Computed values

| formula | space group | method | result |
|---|---|---|---|
| AgIn4 | R-3m | MACE-MPA-0 (machine-learned potential) | lowest Γ-point phonon frequency excluding acoustic modes (imaginary reported as negative) 21.45 cm⁻¹ |
| TiVSi | P4/nmm | HISS | lowest Γ-point phonon frequency excluding acoustic modes (imaginary reported as negative) 177.4 cm⁻¹ |
| Cl3 Rb1 | R-3m | PET-OMAD-S (machine-learned potential) | lowest Γ-point phonon frequency excluding acoustic modes (imaginary reported as negative) 52.27 cm⁻¹ |
| YHf2NbO8 | I-4m2 | MACE-MPA-0+D3(BJ) (machine-learned potential) | lowest Γ-point phonon frequency excluding acoustic modes (imaginary reported as negative) -134.6 cm⁻¹ |
| Al5 Nb1 Ni1 Ru5 | I-4m2 | DFT (PBEsol) | lowest Γ-point phonon frequency excluding acoustic modes (imaginary reported as negative) 123.7 cm⁻¹ |
| Cr8 Ta1 | I4/mmm | PET-OMat-S (machine-learned potential) | lowest Γ-point phonon frequency excluding acoustic modes (imaginary reported as negative) 133.7 cm⁻¹ |
| Cd1 S4 Zn1 | P21/c | SevenNet-l3i5 (machine-learned potential) | lowest Γ-point phonon frequency excluding acoustic modes (imaginary reported as negative) 49.12 cm⁻¹ |
| Co4 Mo1 Ta5 | P4/mmm | PET-OMat-S (machine-learned potential) | lowest Γ-point phonon frequency excluding acoustic modes (imaginary reported as negative) 47.43 cm⁻¹ |
| Co4 Ta2 W3 | P-3m1 | DFT (PBEsol) | lowest Γ-point phonon frequency excluding acoustic modes (imaginary reported as negative) 60.57 cm⁻¹ |
| Cd3 Hg4 Se2 Te5 | R3m | PET-OMAD-S (machine-learned potential) | lowest Γ-point phonon frequency excluding acoustic modes (imaginary reported as negative) 12.84 cm⁻¹ |
| Au2 Ca1 Sn2 Y1 | P-3m1 | PET-MAD-S 1.6 (machine-learned potential) | lowest Γ-point phonon frequency excluding acoustic modes (imaginary reported as negative) -65.16 cm⁻¹ |
| As2 Ca1 O8 Sn1 | C2/m | DFT (PBEsol) | lowest Γ-point phonon frequency excluding acoustic modes (imaginary reported as negative) 32.55 cm⁻¹; one-third of the trace of the high-frequency dielectric tensor 3.448; n_avg (long-wavelength limit, mean over directions) 1.857 |